Computed values

Within r2SCAN meta-GGA, cadmium telluride (CdTe) (F-43m) (pure shear stress on the (111) plane in the [-1-12] direction) (remark: past the first instability in r2SCAN) is found to have a shortest interatomic distance d(Cd–Te) at the highest stress for pairs that were neighbours before straining of 2.79 Å and a largest separation of initially neighbouring cadmium and tellurium atoms at the highest stress reached of 3.08 Å.